First-principles data

Compound, Space group, Case, Functional, a-axis ρ₀λ figure of merit in the constant-mean-free-path approximation [×10⁻¹⁶ Ω m²], ρ₀λ product along c (constant mean free path approximation) [×10⁻¹⁶ Ω m²], ρ0λ from the directionally averaged conductivity in the constant-mean-free-path approximation [×10⁻¹⁶ Ω m²]
Pd5SnP, P4/mmm, r2SCAN structure, HSE06, 15.1, 13.8, 14.7